Formula & Symmetry & Functional & Remark & Result \\
\hline
GdY3Ni4 & Pm & DFT (r2SCAN) & - & average partial charge on gadolinium by Bader partitioning 1.26 e; average partial charge on yttrium by Bader partitioning 1.49 e; average partial charge on nickel by Bader partitioning -1.44 e \\
Cu3WTe4 & P-43m & r2SCAN+rVV10 & - & 400–700 nm absorption cross section per volume of a sphere in water in the small-particle limit 12 μm²/μm³; 700–1350 nm absorption cross section per volume of a sphere in water in the small-particle limit 1.4 μm²/μm³ \\
Rb2CrI4 & I4/mmm & r2SCAN+U+rVV10 & - & saturation magnetisation μ_0M_s 0.16 T; spin polarization at EF 100 % \\
AgInSn intermetallic & Cm & DFT (r2SCAN) & - & (ρλ)_max (worst transport axis) 26.9 ×10⁻¹⁶ Ω m² \\
YCdIO6 & P-31c & DFT (r2SCAN) & - & E_f -1.53 eV/atom \\
silver indium fluoride AgInF6 & R-3 & DFT (r2SCAN) & - & avg. spin mag. moment per Ag (own + induced) 2 μB \\
NaGd3Ti2Sb2O14 & C2/m & DFT (r2SCAN) & - & average partial charge on sodium by Bader partitioning 0.89 e; average partial charge on gadolinium by Bader partitioning 2.19 e; average partial charge on titanium by Bader partitioning 2.40 e; average partial charge on antimony by Bader partitioning 3.11 e; average partial charge on oxygen by Bader partitioning -1.32 e \\
Zr6AlTe2 & P-62m & DFT (r2SCAN) & - & electric field gradient Vzz at Al -2.42 ×10²¹ V/m²; asymmetry parameter η of the Al EFG tensor 0.00; Al quadrupolar coupling constant CQ (absolute value) 8.59 MHz; highest nuclear quadrupole resonance frequency of aluminum 2.58 MHz; electric field gradient Vzz at Te 0.40 ×10²¹ V/m²; asymmetry parameter η of the Te EFG tensor 0.00 \\
C24H32O5 & P1 & r2SCAN+rVV10 & - & ΔE(VB1–VB2) 0.10 eV \\
La3SnO & Cmmm & r2SCAN+rVV10 & metallic, and in good metals electrons carry most of the heat & Pugh's ratio B/G 1.92; speed of sound (longitudinal) 3.97 km/s; shear wave velocity 2.20 km/s; average acoustic velocity 2.45 km/s; Debye temperature θD 246 K; theoretical minimum κL 0.53 W m-1 K-1 \\
titanium iridium aluminum carbide Ti3IrAl2C & Fd-3m & DFT (r2SCAN) & - & unscreened intraband plasma energy 1.58 eV; lowest bulk plasmon energy 19.04 eV; solar absorptance of an opaque sample 45 %; visible light transmittance of a 10 nm film 27 %; average interband contribution to Im(ε) in the 800–2500 nm range 42 \\
ScCoIrGa intermetallic & F-43m & DFT (r2SCAN) & - & number of electrons in occupied 3d states per Sc atom 2.0; centre of gravity of the occupied Sc 3d states with respect to the Fermi energy -2.49 eV; number of electrons in occupied 3d states per Co atom 7.9; centre of gravity of the occupied Co 3d states with respect to the Fermi energy -1.60 eV; number of electrons in occupied 5d states per Ir atom 8.1; centre of gravity of the occupied Ir 5d states with respect to the Fermi energy -2.77 eV \\
KGeBS4 & P21 & DFT (r2SCAN) & - & minimum boron–sulfur bond distance d_min 1.89 angstrom; minimum germanium–sulfur bond distance d_min 2.20 angstrom; minimum potassium–sulfur bond distance d_min 3.20 angstrom \\
Ca5YZn6 intermetallic & Cmmm & DFT (r2SCAN) & - & hyperbolic bandwidth 0.00 eV; average interband contribution to Im(ε) in the 800–2500 nm range 22 \\
Ba2BiNbO6 & C2/m & DFT (r2SCAN) & - & electron DOS effective mass 0.66 m₀; NC (300 K) 1.4e+19 cm⁻³; energy separation to the next conduction band 0.21 eV; effective mass of holes 0.43 m₀; hole DOS mass mdh 0.85 m₀; 300 K effective density of valence-band states NV 2e+19 cm⁻³ \\
manganese rhodium gallium germanide Mn2Rh4GaGe & R-3m & DFT (r2SCAN) & - & number of electrons in occupied 3d states per Mn atom 5.5; centre of gravity of the occupied Mn 3d states with respect to the Fermi energy -2.80 eV; number of electrons in occupied 4d states per Rh atom 8.4; centre of gravity of the occupied Rh 4d states with respect to the Fermi energy -2.94 eV; number of electrons in occupied 4s states per Ga atom 1.2; centre of gravity of the occupied Ga 4s states with respect to the Fermi energy -7.55 eV \\